First-principles data

Ru(0001) with a quarter monolayer of atomic oxygen adsorbed at hcp hollows in a (2×2) arrangement, C atom (in C2H6ClSi; bonded to 3 H and Si; one of 2 alike) of reacted SiMe2Cl2 (split into C2H6ClSi (on O and Ru) and Cl (on Ru)), coverage 0.99 per nm²; PBEsol ΔSCF on r2SCAN+rVV10 geometries (remark: not checked against measurements; other products may be lower; the hole is probably overscreened in this small cell); core-level C 1s binding-energy shift (relative to C bonded to 3 H and Si in gaseous SiMe2Cl2, after adding the adsorbate-free surface's work function): -0.82 eV
Hf(OEt)4 adsorbed on bare Cu(111), coverage 0.67 per nm², intact; r2SCAN+rVV10; shortest Hf(adsorbate)-Cu(surface) bond length: 2.88 angstrom; shortest O(adsorbate)-Cu(surface) bond length: 2.01 angstrom; largest change in Hf–O bond distance upon adsorption: 0.149 angstrom; largest change in C–O bond distance upon adsorption: 0.032 angstrom
indium zinc oxide (amorphous, 5 In per 1 Zn), O atom (bonded to 3 In and 1 Zn; 2.78 Å from the defect) at an O vacancy holding one H (charge +1; as H on metal; the missing O was bonded to 3 In and 1 Zn; nearest metals In at 2.0 Å, Zn at 2.5 Å, In at 2.6 Å, In at 2.8 Å and In at 3.0 Å); HSE06 on r2SCAN geometries (remark: such values missed their lab check; a learned potential made the glass); C_Q (e²qQ/h) of ¹⁷O: 4.19 MHz
gaseous C2F6, name: hexafluoroethane; ωB97M-V//ωB97X-D3(BJ) (remark: unsure, as CCSD(T) disagrees); vertical ionisation energy (VIE): 14.09 eV
amorphous indium gallium zinc oxide with an atomic ratio of In:Ga:Zn = 1:1:4, O atom (bonded to 4 Zn; 3.59 Å from the defect) at an O vacancy holding one H (charge -1; as H on metal; the missing O was bonded to 2 Ga and 1 Zn; nearest metals Ga at 1.8 Å, Zn at 1.9 Å, Ga at 2.7 Å, Ga at 3.1 Å and Ga at 3.4 Å); LAK on r2SCAN geometries (remark: such values missed their lab check; a learned potential made the glass; it may ionize in a larger cell; metals trap two of the electrons, and in HSE06 such forms are almost never as stable as charge +1; the sign means little, as η is near 1); C_Q (e²qQ/h) of ¹⁷O: -2.54 MHz
perovskite SrTiO3 with 3 Sr replaced by Ba in a supercell of 4 formula units, lowest arrangement found, (111) film at -2% biaxial strain, space group Pm; DD-PBE0 on r2SCAN+rVV10 geometries (remark: not checked against measurements; for one orientation of the dopants); calculated energy band gap: 3.5 eV
adsorption system of O3 on hydroxylated ZrO2(-111) (monoclinic phase), 4.5 bridging OH nm^-2, coverage 0.75 per nm², intact; r2SCAN+rVV10; net charge of the adsorbed species by Bader partitioning: -0.57 e; ΔE_vac on adsorption: 0.14 eV; modulus of the adsorbate's Hirshfeld-projected spin magnetic moment: 0.57 μ_B
reaction TaBr* + H* → Ta* + HBr* on N-terminated ε-TaN(10-11); r2SCAN+rVV10//rev-vdW-DF2 (remark: this method puts whole depositions too far uphill); surface reaction energy ΔE, each adsorbate in its own cell: 3.39 eV
monoclinic HfO2, Fe interstitial, charge +2, spin 2, about Ci symmetry, nucleus: Hf with 7 O at 2.04 to 2.22 Å, 2.99 Å from the atom with the most spin, mean of 2 alike; DD-PBE0 on HSE06 geometries (remark: hardly checked against measurements for such a metal; the isotropic part lacks core polarization); isotropic hyperfine coupling constant of ¹⁷⁷Hf: 0.90 MHz; dipolar ¹⁷⁷Hf hyperfine coupling constant T (A∥ = a_iso + 2T): 0.08 MHz
NHNH on W(110); rev-vdW-DF2 (remark: this method missed its lab check on binding energies); free energy of adsorption with harmonic vibrational contributions at 200 °C and 10 Pa: -2.56 eV; free energy of adsorption with harmonic vibrational contributions at 300 °C and 10 Pa: -2.29 eV; free energy of adsorption with harmonic vibrational contributions at 400 °C and 10 Pa: -2.03 eV
N in place of O at the 180° domain wall on (100) in polar orthorhombic (Pca21) Hf0.5Zr0.5O2, with the tetragonal pattern kept and the polar layers in register, cations ordered in planes that alternate along c, charge -1, defect at (0.25, 0.75, 0.25) of the non-polar parent's cell, 3-fold O site, one defect per 51 Å² of wall, wall moving with oxygen staying in its cation tetrahedron; HSE06 on r2SCAN+rVV10 geometries (remark: not checked against measurements; the fixed cell favours places midway through a step; depends on the cell's width; uncorrected for its images' field, which can attract the wall); barrier to the wall stepping through the defect in the more favorable direction: 0.210 eV; activation energy of the single wall step that crosses the defect, taken in the harder direction: 0.323 eV; ΔE_barrier for the DW to pass the defect, overall, easier direction: 0.351 eV; highest overall energy barrier for domain-wall motion past the defect in the harder direction: 0.386 eV
amorphous SiO2 with 4.1 OH per nm², reaction O-[C3H9Si]* + MoO2Br2 → O-MoOBr2(O[C3H9Si])* at a full inhibitor layer of (dimethylamino)trimethylsilane (bound by SiMe3(NMe2) + H* → SiC3H9* + C2H7N; 2.8 per nm²), 1.45 nm² cell; r2SCAN+rVV10 (remark: not checked against measurements; one patch of a glass that a learned potential made; the slab has a lower form); energy of the transition state with respect to the separated reactants: 1.12 eV; activation energy from the adsorbed state: 1.59 eV; energy change of reaction from isolated reactants to adsorbed products: -0.31 eV
wurtzite Al0.75Sc0.25N with substitutional Ca on 6.25% of cations, charge-compensated by N vacancies on 2.08% of the N sublattice, stress-free, one quasi-random Al33Sc12Ca3N47 cell, single domain; PBEsol (remark: not checked against measurements); elastic stiffness coefficient c11 (Voigt notation): 259 GPa; elastic stiffness coefficient c12 (Voigt notation): 133 GPa; elastic stiffness coefficient c13 (Voigt notation): 113 GPa; elastic stiffness coefficient c33 (Voigt notation): 189 GPa; elastic stiffness coefficient c44 (Voigt notation): 91 GPa
gas-phase dissociative ionization e⁻ + GaMe(nBu) → GaMe⁺ + nBu + 2 e⁻; r2SCAN-D4//ωB97X-D3(BJ) (remark: not checked against measurements); thermodynamic threshold energy at 0 K: 8.98 eV
isolated neutral S–Pd atom pair, lowest electronic state found, relative to the separate atoms; scalar-relativistic LDA (remark: not checked against measurements); energy relative to the separated atoms at R = 2 Å: -4.063 eV
the first intermediate in the aqueous cleavage of the Zr-O bond of Zr(OH)3-OZr(OH)3 (a cluster model of ZrO2) by H3PO4, 3 further explicit waters, etchant at 1 mol/L, a path on which the metal first binds the new group; at this point: with the bond whole and a new group other than water on the metal; ωB97M-V/SMD//B3LYP-D4; WBI(Zr–O_leaving): 0.86; IAO partial charge of the central Zr: 1.70 e; IAO-derived partial atomic charge on the O being displaced: -0.81 e
decomposition of adsorbed CH3C(C)O to adsorbed CH3CO and adsorbed atomic carbon on the Ni(111) surface; harmonic transition-state theory on r2SCAN+rVV10//rev-vdW-DF2 (remark: the same calculation in rev-vdW-DF2 missed its lab check on barriers); log10(kf/s⁻¹) at 200 °C: 0.6; log10(kf/s⁻¹) at 300 °C: 2.7; log10(kf/s⁻¹) at 400 °C: 4.1; log10 of the reverse reaction rate per site in s⁻¹ at unit coverages and 300 °C: 7.8
amorphous indium gallium zinc oxide with an atomic ratio of In:Ga:Zn = 5:1:6, O atom (bonded to 2 In, 1 Ga and 1 Zn at 1.87 to 2.26 Å), defect-free, quenched sample 2; r²SCAN (remark: such values missed their lab check; a learned potential made the glass); C_Q (e²qQ/h) of ¹⁷O: -2.07 MHz; EFG asymmetry parameter η: 0.85
GaF3(01-12) at its fivefold site, reaction Ga(OCH3)2* + F* → Ga vacancy + GaF(OCH3)2(g) at a top Ga atom (originally bonded to 5 F), 2.01 nm² cell; rev-vdW-DF2//r2SCAN+rVV10 (remark: not checked against measurements; a state may be metastable); desorption energy (E_des) of the etch product: 4.18 eV
RhAl(001)/BaTiO3(001)/RhAl(001) capacitor (P4mm film, Rh-terminated electrodes) under short-circuit boundary conditions, 17 cation planes thick, ending in BaO, CsCl-type RhAl strained to fit the film, abrupt single-domain model; r2SCAN+rVV10 (remark: not checked against measurements; the electrode is strained by up to 5.7%); zero-field P⊥ of the film-center structure: 35.1 μC/cm2; electric flux density at the center of the film: 35.1 μC/cm2; mid-film ε⊥ (vs. bulk clamped to the film's in-plane lattice): 0.1 %
InGaZnO4 (amorphous, quench rate = 3 K/ps), In atom (bonded to 4 O at 2.01 to 2.12 Å), defect-free, quenched sample 2; r2SCAN with semicore states (remark: such values missed their lab check, which had only other elements; a learned potential made the glass); QCC C_Q for In-115: -326 MHz
protonolysis reaction SiH2Cl2(g) + (CH3)3CNH2(g) → SiH2ClNHC(CH3)3(g) + HCl(g); PW6B95-D3(BJ)//ωB97X-D3(BJ); ΔH of reaction at 298 K: 22.6 kJ mol⁻¹
dipolar dissociation (DD) channel e⁻ + SnCl(OH)2 → Cl⁻ + [Sn(OH)2]⁺ + e⁻ (gas phase); r2SCAN-D4//ωB97X-D3(BJ) (remark: not checked against measurements); thermodynamic threshold energy at 0 K: 7.72 eV
amorphous indium gallium zinc oxide with an atomic ratio of In:Ga:Zn = 3:1:2, O atom (bonded to 2 In and 2 Zn at 1.93 to 2.14 Å), defect-free, quenched sample 5; r2SCAN with semicore states (remark: such values missed their lab check; a learned potential made the glass); C_Q (e²qQ/h) of ¹⁷O: 2.16 MHz